First-principles data

* CdMgSSe in #26, (010) surface, 7.2 Å thick layer: DFT-r2SCAN ionization potential 6.4 eV
* Al6Ru5 in #12, neutral vacancy on the Ru sublattice (site 3 of 3), 33-atom simulation cell: DFT-r2SCAN mean outward shift of the defect site's first shell of neighbours -0.014 Å, largest shift of a host atom 0.052 Å